Simulation summary

## BaPdTe2 (Cmcm, #63)
HSE results
computed band gap: 0.28 eV

## Ca2ZrO3 (P6_3/mmc, #194)
HSE results
computed band gap: 1.14 eV

## Ca3Rh4Ge13 (Pm-3n, #223)
r²SCAN results
formation energy from the elements: -0.43 eV/atom

## ZrIrPt2 (P4/mmm, #123), (221) surface
r²SCAN results
surface formation energy: 2.47 J m-2

## Hg3Zn3Se4S2 (Fdd2, #43)
r2SCAN+rVV10 results
shallow-donor binding energy in the hydrogenic effective-mass approximation: 4.0 meV
aB* of a hydrogen-like donor: 116.1 Å
ε_static (point-charge screening): 15.3

## Hf3ZnC2Bi (R3m, #160)
r²SCAN results
formation energy from the elements: -0.65 eV/atom

## thorium nitride fluoride (ThNF) (R-3m, #166), (0001) surface
r2SCAN+rVV10 results
ionization potential: 4.21 eV

## Ta3W14In2Se (Amm2, #38)
r²SCAN results
density ρ: 16.17 g/cm^3
signed distance to the hull of all other phases (positive above): 91 meV per atom
cohesive energy: 7.18 eV/atom
density of states at the Fermi energy: 0.44 per eV per atom

## Pd2Cu8AgAu13 (Cmm2, #35)
r²SCAN results
K0: 154 GPa

## Sc2Hf7N10 (C2/m, #12)
r²SCAN results
density ρ: 10.74 g/cm^3
signed distance to the hull of all other phases (positive above): 28 meV per atom
cohesive energy: 7.25 eV/atom
density of states at the Fermi energy: 0.21 per eV per atom

## Nb7In2C6 (R-3m, #166)
r²SCAN results
volume: 13.4 A^3/atom

## AgMg2GaSe4 (Pmn21)
HSE results
magnetic moment per atom: 0.00 μ_B/atom

## Zn2Al3Sb3Te2 (Cmc21)
r2SCAN+rVV10 results
formation energy from the elements: -0.34 eV/atom

## Ca2Co14B (P4_2/mnm, #136)
r²SCAN results
K0: 142 GPa

## CuAl3PN5 (P2_1, #4)
r²SCAN results
K0: 203 GPa

## Y2RhPt5 (P-3m1)
r²SCAN results
K0: 183 GPa

## Ca9Y2O12 (P-3m1, #164)
HSE results
formation energy from the elements: -3.12 eV/atom

## Li5Mn11O24 (C2/m, #12)
r2SCAN+U results
remark: the magnetic order is undecided
largest local moment: 3.28 Bohr magnetons
μ0M: 0.73 T
E(lowest non-FM order) − E(FM): -2 meV per magnetic atom

## Si2AsH4 (Fddd), (011) surface
r²SCAN results
remark: may be polar
surface formation energy: 0.23 J m-2

## Ag4PbMg7Ga4Se16 (P-4, #81)
DD-r2SCANH with spin-orbit coupling results
computed band gap: 1.81 eV

## Sc3Ag2Zn2 (Immm, #71), (001) surface
r²SCAN results
surface formation energy: 1.22 J m-2

## Cu3AsSe2S2 (C2, #5), (101) surface
r²SCAN results
remark: on (101), next to Cu and Se
ΔE‡_diss from H2(g) (r²SCAN): 0.99 eV
energy of the H2 dissociation transition state with the r2SCAN functional: 0.99 eV

## lanthanum monoiodide (LaI) (P-6m2, #187)
r²SCAN results
K0: 43 GPa

## Cs8Mg32Sb3As21 (P4/mmm, #123)
r²SCAN results
density ρ: 3.53 g/cm^3
signed distance to the hull of all other phases (positive above): 15 meV per atom
cohesive energy: 2.80 eV/atom